{"formula": "Al2TeO6", "sg": "P-31m", "case": "(11-22) surface", "xc": "r²SCAN", "surface energy [J/m2]": 1.83}
{"formula": "SrNiO3 (strontium nickelate)", "sg": "Pnma, orthorhombic", "xc": "r²SCAN", "volume [Å³/atom]": 12.0}
{"formula": "CdTa27WSi8N40", "sg": "R3m", "xc": "r²SCAN", "density [g/cm³]": 11.69, "energy above competing phases [meV/atom]": 58, "cohesive energy [eV/atom]": 7.12, "states at Fermi level [per eV per atom]": 0.05}
{"formula": "TlTe2 (101) surface", "sg": "I4/mcm, tetragonal", "xc": "r²SCAN", "work function [eV]": 4.64}
{"formula": "Sr11CaGdBi11Cu12S36", "sg": "Pm", "xc": "r²SCAN", "bulk modulus [GPa]": 53}
{"formula": "NbSn2LuO6", "sg": "R3m, rhombohedral", "xc": "r²SCAN", "volume [Å³/atom]": 14.7}
{"formula": "Sn14Al27AgTe14", "sg": "P1, triclinic", "xc": "HSEsol", "formation energy [eV/atom]": -0.14}
{"formula": "CdCa2SrS4", "sg": "Cmmm, orthorhombic", "xc": "r²SCAN", "bulk modulus [GPa]": 63}
{"formula": "Dy5Mo(BO3)6", "sg": "P-1", "xc": "r²SCAN", "energy above competing phases [meV/atom]": 57}
{"formula": "Al2MgTe4", "sg": "R-3m, rhombohedral", "xc": "r2SCAN+rVV10", "shear modulus [GPa]": 17, "Young's modulus [GPa]": 42}
{"formula": "ZrSb3", "sg": "P21/m", "xc": "r2SCAN+D4", "formation energy [eV/atom]": -0.44}
{"formula": "Li2WO4 (lithium tungsten oxide)", "sg": "R-3, rhombohedral", "experiment": "formation enthalpy = -1604 kJ/mol (trigonal)", "xc": "r²SCAN", "formation energy [eV/atom]": -2.42}
{"formula": "HfCaN2 (10-14) surface", "sg": "R-3m, rhombohedral", "xc": "r²SCAN", "ionization energy [eV]": 3.40}
{"formula": "Bi2ZrSc (10-10) surface", "sg": "P-3m1, trigonal", "xc": "r²SCAN", "remark": "on (10−10), with the saddle 0.18 eV below the gas", "barrier to splitting gaseous NH3 in r2SCAN [eV]": 0.00}
{"formula": "VF4", "sg": "C2/c", "xc": "r2SCAN+U+rVV10", "largest atomic moment [μB]": 0.75, "magnetisation [T]": 0.00, "lead of parallel spins over the best other order [meV per magnetic atom]": -10}
{"formula": "V2TeO7", "sg": "P212121", "xc": "r²SCAN", "electronic permittivity by r2SCAN": 4.19}